| compound | system | theory | minimum adsorbate–surface Al–Ru distance [Å] | minimum Al-Al bond length between adsorbate and surface [Å] | minimum adsorbate–surface C–Al distance [Å] | longest Al–C bond in the adsorbed species [Å] | longest C–H bond in the adsorbed species [Å] |
|---|---|---|---|---|---|---|---|
| Al(CH₃)₂ adsorbed on the Al-terminated (100) face of RuAl after preadsorption of 1.9 PF₃ species per nm² | surface cell area 1.07 nm² | rev-vdW-DF2 | 2.48 | 2.59 | 2.23 | 2.12 | 1.11 |